Within DFT (r2SCAN), tetragonal Fr₂WOCl₅ in I4mm, no. 107 (+2% biaxial strain in the (001) plane) (remark: doubtful: two programs disagree under PBEsol) is found to have a smallest first-neighbour distance of tungsten of 1.702 Å and a first-shell W bond distance (max.) of 1.702 Å. Within DFT (r2SCAN), monoclinic Nb₃W₂Mo in P2/m, no. 10 is found to have a smallest first-neighbour distance of tungsten of 2.677 Å and a first-shell W bond distance (max.) of 3.276 Å.